According to TASK, C<sub>5</sub>H<sub>7</sub>Br<sub>2</sub>N<sub>5</sub> (Pnma, No. 62) (same cell size and shape as C<sub>5</sub>H<sub>7</sub>Cl<sub>2</sub>N<sub>5</sub>) (remark: doubtful) has a harmonic mean of the directional hole effective masses of 1.953 mₑ. According to evGW0@r²SCAN, HgAg<sub>2</sub>SiS<sub>4</sub> (Pmn2<sub>1</sub>, No. 31) has a calculated electronic band gap of 1.69 eV. According to LDA, Sn<sub>2</sub>H<sub>2</sub>Cl<sub>4</sub> (P2<sub>1</sub>/c, No. 14) (remark: doubtful: it relaxed to a cell whose proportions differ from the given one's by over 8%) has an average volume per atom of 21.4 Å^3/atom. According to r²SCAN, Ag<sub>2</sub>SrTe<sub>2</sub> (C2/c, No. 15) has a ΔE<sub>f</sub> of -0.81 eV per atom. According to PET-OMAD-S (machine-learned potential), Cu<sub>3</sub>Ag (Pmmn, No. 59) has a ΔE<sub>f</sub> of 0.05 eV per atom. According to rSCAN, InZn<sub>2</sub>Pd<sub>3</sub> (P4/mmm, No. 123) has a density of electronic states g(E) within roughly 0.2 eV on either side of the Fermi level of 0.361 states/eV per atom. According to r²SCAN, AlTi<sub>2</sub>C (R3m, No. 160) (same cell size and shape as Ti<sub>2</sub>GaC) has a density of electronic states g(E) within roughly 0.2 eV on either side of the Fermi level of 0.309 states/eV per atom and an average band velocity magnitude at E<sub>F</sub> of 4.575 10⁵ m/s. According to SevenNet-0 (machine-learned potential), Au<sub>6</sub>PdTi (C2/m, No. 12) (+1% [100] uniaxial strain) has an average volume per atom of 17.4 Å^3/atom. According to PBEsol, YLaO<sub>3</sub> (Imma, No. 74) (+1% equibiaxial strain in (100)) has a harmonic mean of the directional hole effective masses of 1.014 mₑ, a strain energy per atom of 2.361 meV atom⁻¹ and a ⟨σ<sub>∥</sub>⟩ (tension positive) of 2.661 GPa. According to TM, ZnSb<sub>2</sub> (P-3m1, No. 164) (same cell size and shape as CdSb<sub>2</sub>) has a density of electronic states g(E) within roughly 0.2 eV on either side of the Fermi level of 0.419 states/eV per atom and an average band velocity magnitude at E<sub>F</sub> of 8.995 10⁵ m/s. At the HSE12 level, ordered Ba0.5Ca0.5TiO3 (Pmm2, no. 25) (keeping the BaSrTi2O6 lattice) shows a calculated electronic band gap of 4.26 eV. At the LDA level, GaCuSiSe<sub>4</sub> (Aem2, No. 39) (remark: doubtful: it includes the strain energy of another functional's geometry) shows a total-energy difference E − E(ordered I-4) of 40.34 meV atom⁻¹. At the r²SCAN level, α-Ta<sub>3</sub>Ge (+1.5% equibiaxial strain in (001)) shows a cell length a of 10.52 Å, a cell length c of 5.109 Å, a crystal density of 14.47 g/cm3, an average nearest-neighbour interatomic distance of 2.636 Å, a shortest Ge–neighbor distance in the first coordination shell of 2.631 Å and a largest Ge–ligand distance in the first coordination shell of 2.948 Å. When unstrained Ta3Ge (Fe3P type, I-4) is measured, the density is 14.83 g/cm³ (X-ray density, X-ray powder diffraction). When unstrained Ta3Ge (high-temperature, Fe3P type, I-4) is measured, a = 10.36, c = 5.16 Å. According to r²SCAN, PdUSb<sub>2</sub> (P4/nmm, No. 129) has a density of electronic states g(E) within roughly 0.4 eV on either side of the Fermi level of 1.150 states/eV per atom and a largest local magnetic moment (spin contribution) of 2.315 μB. According to MVS, Sc<sub>3</sub>As<sub>2</sub>Se (P-3m1, No. 164) has a power reflection coefficient at 589 nm of 29.73 %, an optical constant n at 589 nm of 2.999, a k (589 nm) of 1.039, an optical constant n at 193 nm of 1.726 and a k (193 nm) of 1.582. At the r²SCAN level, ZnAg<sub>2</sub>Sm (R-3m, No. 166) shows a ΔE<sub>f</sub> of -0.18 eV per atom.